{"formula": "Zr2MnIn", "sg": "P4/mmm, tetragonal", "case": "under 7.5 GPa pressure", "xc": "DFT-PBEsol", "crystal density [g/cm³]": 8.107, "mean NN distance [Å]": 2.941, "average In-site bond length (8 nearest neighbors) [Å]": 2.943}
{"formula": "C7H8O2Te", "sg": "P-1, triclinic", "case": "under 4 GPa pressure", "xc": "DFT (LDA)", "hole eff. mass (directional harmonic avg.) [m_0]": 1.373}
{"formula": "ZrPt5Cu2", "sg": "I4/mmm, tetragonal", "xc": "DFT-r2SCAN", "cell volume per atom [Å³ per atom]": 14.9}
{"formula": "In2F3", "sg": "C2/m, monoclinic", "xc": "DFT-r2SCAN", "electron band mass [m_0]": 0.63}
{"formula": "Zn2Hg2SSe2Te", "sg": "Amm2, orthorhombic", "xc": "B1WC", "remark": "doubtful: the gap is so narrow that the bands may be crossed or inverted", "calculated band gap [eV]": 0.08}
{"formula": "Ca4HfPtO8", "sg": "P2/m, monoclinic", "xc": "mBJ", "median photon energy of the optical transitions [eV]": 9.266}
{"formula": "Al4P3As", "sg": "R3m", "xc": "PET-OMat-S+D3(BJ) (machine-learned potential)", "VRH shear modulus G [GPa]": 44.67, "Hill Young's modulus E_H [GPa]": 113.8, "elastic constant C11 [GPa]": 152.4, "elastic constant C12 [GPa]": 54.06, "elastic constant C13 [GPa]": 44.58, "elastic constant C33 [GPa]": 163.6}
{"formula": "TaGe", "sg": "P63/mmc", "xc": "DFT-r2SCAN", "E_f [eV/atom]": -0.10}